[GGA-PBE] Fe3Pt3Pd2Ni4 [Pmm2, no. 25], +2.25% shear strain between [010] and [100]: density of states within about 0.4 eV of the Fermi level = 0.971 states/eV per atom, spin polarisation near the Fermi level = -52.00 %, largest spin moment on one atom = 3.155 μB, energy relative to the unstrained cell = 2.337 meV/atom, shear stress = 2.499 GPa
[GGA-PBE] ZrNbN2 [R-3m]: density of states within about 0.4 eV of the Fermi level = 0.367 states/eV per atom